Computed values

Task: estimate the PBEsol result for a free-standing 2.94 nm thick (100) film of Co [Fm-3m] (17 atomic layers) (remark: a lower magnetic state may have been missed).
Answer: highest atom-resolved magnetic moment 1.81 μB, minimum atomic magnetic moment m$_{min}$ (negative when opposite to the largest moment) 1.59 μB and summed site magnetic moments Σm_i per 17-atom cell 27.75 μB

Q: What does RPBE on rescaled r2SCAN geometries give for a free-standing (110) nanofilm (thickness 1.21 nm) of Rh [Fm-3m, No. 225] (slab of 9 atomic layers, ordered N adlayer (9.8 atoms/nm²) on the top surface) (remark: functionals differ widely on its moments)?
A: The highest atom-resolved magnetic moment is 0.00 μB.

Task: estimate the r²SCAN result for cleavage fracture on (111) planes in AlP (aluminum phosphide) [F-43m, No. 216] (cleavage between adjacent Al and P planes spaced 2.37 Å apart).
Answer: largest magnetic moment on any atom after rigid separation by 1.9 Å 0.12 μB, largest magnetic moment on any atom after rigid separation by 2.6 Å 0.14 μB and largest magnetic moment on any atom after rigid separation by 3.6 Å 0.15 μB

Task: estimate the PBEsol on rescaled r2SCAN geometries result for a free-standing 0.77 nm diameter [110] nanowire of Os2Al3 [I4/mmm] (15 atoms per repeat, as Al9Os6).
Answer: highest atom-resolved magnetic moment 0.23 μB, minimum atomic magnetic moment m$_{min}$ (negative when opposite to the largest moment) 0.00 μB and summed site magnetic moments Σm_i per 15-atom cell 0.98 μB

Task: estimate the r²SCAN result for a suspended 1.52 nm diameter [100]-oriented nanowire of ScAl intermetallic [Pm-3m, No. 221] (wire stoichiometry Al$_{16}$Sc$_{16}$, 32 atoms in the 1D unit cell) (remark: magnetic here, unlike the bulk, perhaps spuriously).
Answer: highest atom-resolved magnetic moment 0.23 μB, minimum atomic magnetic moment m$_{min}$ (negative when opposite to the largest moment) -0.02 μB and summed site magnetic moments Σm_i per 32-atom cell 0.84 μB

Q: What does r²SCAN give for a suspended 1.27 nm diameter [001]-oriented nanowire of TiAl intermetallic [P4/mmm, No. 123] (indices of the four-atom cell, 32 atoms per repeat, Al$_{16}$Ti$_{16}$) (remark: magnetic here, unlike the bulk, perhaps spuriously)?
A: The highest atom-resolved magnetic moment is 1.31 μB, the minimum atomic magnetic moment m$_{min}$ (negative when opposite to the largest moment) is -0.83 μB and the summed site magnetic moments Σm_i per 32-atom cell is 8.12 μB.

Q: What does r²SCAN give for cleavage fracture on (001) planes in NbAs (niobium arsenide) [I4$_{1}$md, No. 109] (NbAs structure, interlayer spacing of 1.97 Å at the cleavage plane before separation, one face Nb-terminated and the other As-terminated) (remark: r2SCAN probably overstates the clean faces' magnetism)?
A: The largest magnetic moment on any atom after rigid separation by 1.05 Å is 0.37 μB, the largest magnetic moment on any atom after rigid separation by 1.4 Å is 0.66 μB, the largest magnetic moment on any atom after rigid separation by 1.9 Å is 0.88 μB, the largest magnetic moment on any atom after rigid separation by 2.6 Å is 1.00 μB, the largest magnetic moment on any atom after rigid separation by 3.6 Å is 1.03 μB and the largest site magnetic moment with the two halves moved rigidly far apart is 1.02 μB.

Task: estimate the RPBE on rescaled r2SCAN geometries result for a free-standing (10-10) nanofilm (thickness 1.17 nm) of Ru [P6$_{3}$/mmc, No. 194] (10 atomic planes, Ru termination top and bottom with bulk-truncated d$_{12}$ = 0.78 Å, ordered H adsorption on the top side, coverage 8.7 atoms/nm²) (remark: functionals differ widely on its moments).
Answer: highest atom-resolved magnetic moment 0.26 μB, minimum atomic magnetic moment m$_{min}$ (negative when opposite to the largest moment) -0.03 μB and summed site magnetic moments Σm_i per 11-atom cell 0.25 μB

Q: What does r²SCAN give for cleavage fracture on (100) planes in ZnTe (zinc telluride) [F-43m, No. 216] (cleavage between adjacent Zn and Te planes spaced 1.53 Å apart) (remark: may depend on the slab's thickness)?
A: The largest site magnetic moment with the two halves moved rigidly far apart is 0.23 μB.

Q: What does PBEsol on rescaled r2SCAN geometries give for a free-standing (100) nanofilm (thickness 1.76 nm) of Nb$_{3}$Al intermetallic [Pm-3n, No. 223] (13 atomic layers thick, with two Al/Nb-terminated surfaces) (remark: functionals differ widely on its moments)?
A: The highest atom-resolved magnetic moment is 0.00 μB.

Q: What does PBEsol on rescaled r2SCAN geometries give for a free-standing 0.93 nm diameter [010] nanowire of Ru2Si [Pnma] (21 atoms per repeat, as Ru14Si7) (remark: functionals differ widely on its moments)?
A: The highest atom-resolved magnetic moment is 0.46 μB, the minimum atomic magnetic moment m$_{min}$ (negative when opposite to the largest moment) is -0.20 μB and the summed site magnetic moments Σm_i per 21-atom cell is 0.57 μB.

Q: What does r²SCAN give for a free-standing 0.96 nm diameter [111] nanowire of OsAl [Pm-3m] (28 atoms per repeat, as Al14Os14) (remark: magnetic here, unlike the bulk, perhaps spuriously; functionals differ widely on its moments)?
A: The highest atom-resolved magnetic moment is 0.64 μB, the minimum atomic magnetic moment m$_{min}$ (negative when opposite to the largest moment) is -0.01 μB and the summed site magnetic moments Σm_i per 28-atom cell is 3.17 μB.

Q: What does r²SCAN give for a suspended 2.05 nm diameter [0001]-oriented nanowire of MoP (molybdenum phosphide) [P-6m2, No. 187] (wire stoichiometry Mo$_{37}$P$_{36}$, 73 atoms in the 1D unit cell) (remark: magnetic here, unlike the bulk, perhaps spuriously; functionals differ widely on its moments; its moments gain little, and may vanish with more k-points)?
A: The highest atom-resolved magnetic moment is 0.17 μB, the minimum atomic magnetic moment m$_{min}$ (negative when opposite to the largest moment) is -0.14 μB and the summed site magnetic moments Σm_i per 73-atom cell is 0.20 μB.

Q: What does RPBE on rescaled r2SCAN geometries give for a suspended 0.48 nm diameter [10-10]-oriented nanowire of Re [P6$_{3}$/mmc, No. 194] (6 atoms per period) (remark: functionals differ widely on its moments)?
A: The highest atom-resolved magnetic moment is 0.00 μB.

Q: What does RPBE on rescaled PBEsol geometries give for a free-standing (111) nanofilm (thickness 0.4 nm) of Ni [Fm-3m, No. 225] (2-layer slab)?
A: The highest atom-resolved magnetic moment is 0.73 μB and the summed site magnetic moments Σm_i per 2-atom cell is 1.46 μB.

Q: What does RPBE on rescaled r2SCAN geometries give for a suspended 1.21 nm diameter [110]-oriented nanowire of Ru$_{2}$Al$_{3}$ intermetallic [I4/mmm, No. 139] (wire stoichiometry Al$_{22}$Ru$_{15}$, 37 atoms in the 1D unit cell) (remark: functionals differ widely on its moments)?
A: The highest atom-resolved magnetic moment is 0.65 μB, the minimum atomic magnetic moment m$_{min}$ (negative when opposite to the largest moment) is -0.01 μB and the summed site magnetic moments Σm_i per 37-atom cell is 1.08 μB.

Task: estimate the r²SCAN result for a free-standing 1.87 nm thick (110) film of TaN [Fm-3m] (12 atomic layers) (remark: magnetic here, unlike the bulk, perhaps spuriously).
Answer: highest atom-resolved magnetic moment 0.32 μB, minimum atomic magnetic moment m$_{min}$ (negative when opposite to the largest moment) -0.01 μB and summed site magnetic moments Σm_i per 24-atom cell 0.72 μB

Task: estimate the RPBE on rescaled r2SCAN geometries result for a suspended 0.46 nm diameter [100]-oriented nanowire of Nb [Im-3m, No. 229] (3 atoms per period) (remark: functionals differ widely on its moments).
Answer: highest atom-resolved magnetic moment 0.00 μB

Q: What does r²SCAN give for cleavage on the (0001) plane of SiC [P63mc] (6H polytype, cut between atomic planes 1.89 Å apart, with Si outermost on one side and C on the other) (remark: may depend on the slab's thickness)?
A: The largest site magnetic moment with the two halves moved rigidly far apart is 0.45 μB.

Q: What does RPBE on rescaled r2SCAN geometries give for a suspended 0.57 nm diameter [010]-oriented nanowire of Ni$_{2}$Si (nickel silicide) [Pnma, No. 62] (wire stoichiometry Ni$_{6}$Si$_{3}$, 9 atoms in the 1D unit cell) (remark: functionals differ widely on its moments)?
A: The highest atom-resolved magnetic moment is 0.18 μB, the minimum atomic magnetic moment m$_{min}$ (negative when opposite to the largest moment) is -0.01 μB and the summed site magnetic moments Σm_i per 9-atom cell is 0.46 μB.

Task: estimate the r²SCAN result for cleavage through a sheet of Sn on Al sites in the (10-10) plane of AlN [P63mc] (wurtzite structure, 1.62 Sn per nm² or 1 per 4 primitive cells of the plane, neutral cell, cut between atomic planes 1.79 Å apart, with Al and N outermost on both sides).
Answer: largest magnetic moment on any atom after rigid separation by 0.25 Å 0.20 μB, largest magnetic moment on any atom after rigid separation by 0.45 Å 0.23 μB, largest magnetic moment on any atom after rigid separation by 0.65 Å 0.23 μB, largest magnetic moment on any atom after rigid separation by 0.9 Å 0.22 μB, largest magnetic moment on any atom after rigid separation by 1.4 Å 0.24 μB and largest magnetic moment on any atom after rigid separation by 2.2 Å 0.24 μB